First-principles data

Task: estimate the PBE+D3(BJ) result for 1T-PtSe2 (space group P-3m1).
Answer: unit-cell parameter a 3.773 Å, lattice parameter c 4.810 Å, ρ_calc 9.886 g/cm3, mean nearest-neighbour distance 2.526 Å, shortest Se nearest-neighbour distance 2.526 Å and first-shell Se bond distance (max.) 2.526 Å
When it is measured, a = 3.72, c = 5.06 Å (CdI2 type (C6)) and the density is 9.53 g/cm³.

Task: estimate the PBE result for rhombohedral ScGa2AlO6 (space group R3) (ordering with R3 symmetry, 23% of pairs unlike).
Answer: energy measured from that of the R3 ordering with an unlike-pair fraction of 46% -3.223 meV/atom

Task: estimate the PBEsol result for spinel MgGa2O4.
Answer: lowest q = 0 optical phonon frequency ν_opt (minus sign if imaginary) 132.5 1/cm, average high-frequency dielectric constant 3.678, polarization-averaged long-wavelength refractive index 1.918 and birefringence Δn (ne − no) 0.000
In the lab, it shows a refractive index of 1.88 (spinel, single crystal, at 600 nm, ellipsometry).

Task: estimate the PBEsol result for trigonal ordered Al0.5Ga0.5CuO2 (space group P-3m1).
Answer: electron effective mass m* 0.54 mₑ

Q: What does LDA give for Sn2AsBr (space group Amm2) (at 0.5 GPa)?
A: The volume per atom is 25 Å^3/atom.

Task: estimate the GFN1-xTB (tight binding) result for 2H-Ge.
Answer: Hill-averaged shear modulus GH 30.96 GPa, VRH Young's modulus 80.94 GPa, elastic tensor component C11 114.5 GPa, elastic tensor component C12 55.38 GPa, elastic tensor component C13 40.53 GPa and elastic tensor component C33 127.0 GPa
Measurements on Ge (Fd-3m) find a shear modulus of 54.8 GPa and a Young's modulus of 128 GPa.

Q: What does PBE+D3(BJ) give for orthorhombic Si2GeO6 (space group C222) (under biaxial strain of +2% in the (010) plane)?
A: The volume per atom is 15 Å^3/atom.

Q: What does PBEsol give for triclinic SbTiNbO6 (space group P-1) (under biaxial strain of +0.5% in the (001) plane)?
A: The orientationally averaged effective hole mass (harmonic average) is 0.919 mₑ, the E(ε) − E(0) is 0.281 meV/atom and the mean biaxial stress (tension positive) is 1.062 GPa.